compound & case & functional & remark & computed Ē(Te s, gap) − EV [eV] & computed tellurium s gap-level bottom, from the VBM [eV] & computed upper band edge of the Te s-derived gap state, measured from the VBM [eV] & filling of the Te s level in the gap [%] & share on Te of the Te s level in the gap [%] \\
\hline
rhombohedral InGaZnO4 (R3m) with Te substituting for 11.1% of the In (1.4×10²¹ dopants per cm³) & layered Ga/Zn ordering, periodically repeated neutral impurities of Cs symmetry, r2SCAN lattice of the pure host crystal, spin-orbit coupling not included & HSE06 on r²SCAN geometries & not checked against measurements; another form is close in energy, and other methods may prefer it & 1.07 & 1.04 & 1.11 & 100 & 27 \\